Compound	Symmetry	System	Method	Remark	Result
Si(100)-(2×1), with one H on each dimer atom	-	etch step H2O2(g) → H2O (near the surface, with no covalent bond to it) + O (on the site's own Si and its neighbour Si), with the surface's Si-Si parted (the first reaction of H2O2 near the Si-H end group's bond of (*Si)2(*SiH)SiH), 1.18 nm² cell	ωB97M-V//r2SCAN+rVV10 with a CCSD(T) cluster correction	not checked against measurements	initial-state adsorption energy E_ads (negative values indicate binding) -0.29 eV; reaction energy referenced to the separated reactants -5.52 eV
amorphous InGaZnO₄ with a low mass density of 4.75 g cm⁻³	-	In atom (neighbours O at 2.06, 2.06, 2.07 and 2.09 Å; nearest metal Ga at 3.28 Å; 3.86 Å from the defect) at an O vacancy (charge +1; the missing O was bonded to 3 In; nearest metals In at 2.1 Å, In at 2.3 Å, In at 2.5 Å, Ga at 3.2 Å and Zn at 3.6 Å)	HSE06 on r2SCAN geometries	a learned potential made the glass; it may ionize in a larger cell; this form is never the stable one in HSE06	atomic s spin population ρs in the PAW sphere 0.009 electrons; spin-up minus spin-down p occupancy of the atom's PAW sphere 0.000 electrons; atomic d spin population ρd within the PAW radius 0.000 electrons
amorphous SiO₂ film surface with an areal OH density of 4.1/nm²	-	reaction O-[C3H9Si]* + Ru(EtCp)2 → O-Ru(EtCp)* + [C3H9Si]EtCp (Ru(EtCp)2 = bis(ethylcyclopentadienyl)ruthenium) at a full inhibitor layer of hexamethyldisilazane (bound by SiMe3(NHSiMe3) + H* → SiC3H9* + SiC3H11N; 2.8 per nm²), less one molecule per cell,, A = 1.45 nm² per cell	HSE06-D3(BJ)//r2SCAN+rVV10	not checked against measurements; a higher saddle may lie on the way; from a constrained structure, not a true saddle; one patch of a glass that a learned potential made; the slab has a lower form	ETS relative to the separated reactants 3.26 eV; transition-state energy relative to the adsorbed state 4.08 eV
B4 OZn	-	Cu_Zn–V_Zn center, charge 0, spin 3/2, about C1 symmetry, nucleus: O with 1 Cu at 1.94 Å and 3 Zn at 1.94 to 2.01 Å, 1.94 Å from the atom with the most spin	HSE06	sensitive to the k-mesh	¹⁷O principal hyperfine coupling constant (smallest in magnitude) 0.91 MHz; ¹⁷O principal hyperfine coupling constant (middle by magnitude) -4.30 MHz; ¹⁷O A-tensor eigenvalue of largest magnitude -6.83 MHz; core spin-polarisation contribution to A_iso(¹⁷O) 3.47 MHz
an adlayer of atomic Ru on Ru(10-11)	-	0.93 nm² cell	RPBE//rev-vdW-DF2	not checked against measurements	E_f per adsorbate at 1.1 nm⁻² (average, referenced to bulk Ru) 0.70 eV; E_f per adsorbate at 15.1 nm⁻² (average, referenced to bulk Ru) -0.02 eV
A15 V3Ir	Pm-3n	r2SCAN structure	PBEsol + Boltzmann transport with a constant relaxation time	the same calculation in r2SCAN missed its lab check on Hall coefficients for a constant mean free path; the mean Hall coefficient's sign depends on the scattering that is assumed	ordinary low-field Hall coefficient RH at 295 K (negative for electrons) -0.188 ×10⁻¹⁰ m³/C
native-oxide model for ruthenium consisting of a disordered RuO₂ layer on Ru(0001) with 3.8 OH per square nanometre	-	HfCl4 adsorbed on a full inhibitor layer of aniline (bound by aniline + OH* → C6H6N* + H2O; 3.8 per nm²), less one molecule per cell,, supercell area 1.57 nm², p_gas = 10 Pa	transition-state theory on optB88-vdW//r2SCAN+rVV10	not checked against measurements; its electronic state is in doubt; one patch of a glass that a learned potential made; with estimated vibrations	log10 of the equilibrium fractional coverage by the intact molecule at 250 °C, ignoring reactions -0.8
β-Si3N4	P63/m	Al on Si's site next to interstitial H, charge 0, C1 symmetry, local vibrational mode: the highest of 5, mainly a stretch of N-H	r²SCAN	rough, as the stretch pulls hard on its neighbours	H→D isotope shift of the defect's harmonic vibrational frequency -724.3 cm-1; H/D wavenumber ratio in the harmonic approximation on deuteration of the defect 1.366; change in harmonic vibrational frequency upon ¹⁵N labeling of one ¹⁴N located 1.06 Å from the H of the defect -5.8 cm-1
C6H6 adsorbed on Mo(111)	-	-	RPBE//rev-vdW-DF2	the same calculation in rev-vdW-DF2 missed its lab check on binding energies	harmonic Gibbs free energy of adsorption at 10 Pa and 200 °C 0.71 eV; harmonic Gibbs free energy of adsorption at 10 Pa and 300 °C 0.96 eV; harmonic Gibbs free energy of adsorption at 10 Pa and 400 °C 1.21 eV
CoSi2	Fm-3m	free-standing 1.23 nm thick (111) film, 12 atomic layers, both faces Si-terminated and cut 0.77 Å above the next Co layer, with 8.2 Cl atoms/nm² adsorbed in an ordered layer on the top face, 300 K, current along [1-21]	PBEsol on rescaled r2SCAN geometries	not checked against measurements	ballistic electrical conductance per unit width with a rigid -0.2 eV shift of the Fermi level 12.6 G₀/nm; ballistic electrical conductance per unit width with a rigid -0.1 eV shift of the Fermi level 12.2 G₀/nm; ballistic electrical conductance per unit width with a rigid +0.1 eV shift of the Fermi level 9.83 G₀/nm; ballistic electrical conductance per unit width with a rigid +0.2 eV shift of the Fermi level 8.52 G₀/nm
amorphous mixed oxide of indium, gallium and zinc in the atomic proportions 2:1:3	-	In atom (neighbours O at 2.03, 2.17, 2.17, 2.22, 2.24 and 2.39 Å; nearest metal Zn at 2.89 Å), non-defective cell, melt-quench realization 2	r2SCAN ΔSCF	not checked against measurements; a learned potential made the glass	In 3d core-level binding energy shift relative to the In average in the defect-free film 0.28 eV
aqueous cleavage of the Si-O bond of Si(OH)2(O⁻)-OSiH3 (a cluster model of SiO2 in an alkali) by F⁻	-	3 added explicit waters, c(etchant) = 1 mol/L, along the associative path	PBE0-D3(BJ)/SMD//B3LYP-D4	this method missed its lab check; continuum solvation is poor at so high a charge	ΔG(separated reactants → reactant complex) at 25 °C 10.4 kJ mol⁻¹; ΔG‡(TS1) vs. separated reactants (Si–F formation, 25 °C) 60.3 kJ mol⁻¹; relative Gibbs energy of the intermediate adduct (25 °C, separated reactants taken as zero) 51.2 kJ mol⁻¹; ΔG_TS2 relative to the free reactants (Si-O breaking, T = 25 °C) 57.8 kJ mol⁻¹; ΔG(separated reactants → product complex) at 25 °C 18.8 kJ mol⁻¹
free-standing (112) slab of tetragonal (P42/nmc) Hf₀.₅Zr₀.₅O₂ with 8 cation layers	-	clean film at a biaxial strain of -3%, Hf planes alternating with Zr planes, indexed to a 3.6 × 3.6 × 5.2 Å bulk cell	r2SCAN on r2SCAN+rVV10 geometries	not checked against measurements	energy of the equally strained parent crystal relative to the unstrained bulk monoclinic (P21/c) phase 184.4 meV per cation
H₃O⁺-mediated Si–O bond hydrolysis in Si(OH)₃–OSiH₃ (SiO₂ cluster model) in aqueous solution	-	1 further explicit water, etchant at 1 mol/L, associative path	ωB97M-V/C-PCM//B3LYP-D4	this method missed its lab check; in ωB97M-V/SMD it lies below a neighboring minimum, so is no barrier from that side; with so few waters the separated reactants lie too high, so the etchant seems too reactive	free energy of TS1 (Si–O formation with H transfer) relative to the isolated reactants at 25 °C 66.3 kJ mol⁻¹; Gibbs free energy of TS2 (Si–O bond cleavage with H transfer) relative to the separated reactants at 25 °C 65.8 kJ mol⁻¹
adsorbed Ti adatom on a free-standing pentagonal PdS₂ sheet one layer thick	-	-	HSE06	such sites, shapes and spins missed their lab check	total magnetic moment (spin only) in charge state +1 1 μ_B; d_min(Ti–S) in charge state +1 2.23 Å; net Bader charge of Ti in the +1 charge state 1.62 e; total magnetic moment (spin only) in charge state 0 0.0 μ_B; d_min(Ti–S) in charge state 0 2.14 Å; net Bader charge of Ti in the 0 charge state 1.76 e
Cu₂LaSi₂	No. 139	relaxed using the r2SCAN functional	r2SCAN + Boltzmann transport with a constant relaxation time	this method missed its lab check on Hall coefficients for a constant mean free path	weak-field ordinary Hall coefficient at 295 K with the magnetic field along the a axis 3.18 ×10⁻¹⁰ m³/C; low-field ordinary Hall coefficient RH at 295 K for B ∥ c 1.08 ×10⁻¹⁰ m³/C; orientationally averaged weak-field ordinary Hall coefficient at 295 K 2.48 ×10⁻¹⁰ m³/C
amorphous TiO₂ film surface with an areal OH density of 4.1/nm²	-	reaction [C4H10O3P]H* + HfCl4 → [C4H10O3P]HfCl3* + HCl at a full inhibitor layer of butylphosphonic acid (bound by BuPO3H2 + OH* → PC4H10O3* + H2O; 3.4 per nm²), less one molecule per cell,, A = 1.46 nm² per cell	ωB97M-V//r2SCAN+rVV10	not checked against measurements; one patch of a glass that a learned potential made; the reference layer relaxed to a lower form	reaction energy to the adsorbed products, relative to the separated reactants -0.88 eV
gas-phase ion-pair formation e⁻ + BCl(NMe2) → B(NMe2)⁺ + Cl⁻ + e⁻	-	-	PBE0-D3(BJ)//ωB97X-D3(BJ)	not checked against measurements	minimum energy thermochemically required for the reaction at 0 K 8.67 eV
Zr5Pd9P7	Amm2	r2SCAN structure, axes a < c < b	LAK	-	ρ₀λ product along a (constant mean free path approximation) 51.8 ×10⁻¹⁶ Ω m²; ρλ along the b axis at constant λ 75.3 ×10⁻¹⁶ Ω m²; c-axis ρ₀λ figure of merit in the constant-mean-free-path approximation 42.8 ×10⁻¹⁶ Ω m²; resistivity scaling figure of merit ρλ (constant-λ approximation, from orientation-averaged σ) 53.6 ×10⁻¹⁶ Ω m²
reaction CH3C(CH2)CH2* → tmm* + H* on Al-terminated RuAl(100)	-	tmm: trimethylenemethane	optB88-vdW//rev-vdW-DF2	the same calculation in rev-vdW-DF2 missed its lab check	Ea from the adsorbed reactant 0.99 eV
zinc blende GaP	-	Oᵢ, charge state q = 0	PBEsol (partly with r2SCAN force constants) + T-matrix and Boltzmann transport	the same calculation in r2SCAN missed its lab check; rough, as an atom is too loosely held to be harmonic	lattice thermal conductivity κL (300 K, 1e17 defects/cm³) 96.8 W/m-K; lattice thermal conductivity at room temperature for a defect concentration of 1 × 10¹⁸ cm⁻³ 95.4 W/m-K; 300 K lattice thermal conductivity at a defect density of 1E19 cm-3 84.9 W/m-K; κL at room temperature with 1 × 10²⁰ defects/cm³ 51.2 W/m-K; κ_lat(300 K) at a defect concentration of 1×10²¹ cm⁻³ 18.8 W/m-K
AsCV₂ MAX phase	-	relaxed using the r2SCAN functional	HSE06	-	ρ₀λ product along a (constant mean free path approximation) 15.2 ×10⁻¹⁶ Ω m²; c-axis ρ₀λ figure of merit in the constant-mean-free-path approximation 9.30 ×10⁻¹⁶ Ω m²; resistivity scaling figure of merit ρλ (constant-λ approximation, from orientation-averaged σ) 12.5 ×10⁻¹⁶ Ω m²
H₃O⁺-mediated Ge–O bond hydrolysis in Ge(OH)₂F–OGe(OH)₃ (GeO₂ cluster model) in aqueous solution	-	3 added explicit waters, c(etchant) = 1 mol/L, along the associative path	r2SCAN-D4/SMD//B3LYP-D4	this method missed its lab check; probably too high, as the hydronium must stay beside the bond	ΔG(separated reactants → reactant complex) at 25 °C 17.0 kJ mol⁻¹; ΔG‡(TS1) vs. separated reactants (Ge–O formation, 25 °C) 35.2 kJ mol⁻¹; relative free energy ΔG of the adduct IM1 at 25 °C (separated reactants taken as zero) 15.6 kJ mol⁻¹; Gibbs free energy change from the isolated reactants to the second transition state (hydrogen transfer) at 25 °C 23.5 kJ mol⁻¹; G(INT2, adduct) − G(separated reactants) at 25 °C 24.2 kJ mol⁻¹; Gibbs free energy change for forming the third intermediate (adduct) from the isolated reactants at 25 °C 24.1 kJ mol⁻¹
gaseous OSiMe3	-	name: trimethylsiloxyl radical	CCSD(T)//ωB97X-D3(BJ)	not checked against measurements	IE_v 10.27 eV; adiabatic ionisation energy to the rearranged cation 6.00 eV; vertical electron affinity 2.47 eV; vertical electron detachment energy of the anion 3.51 eV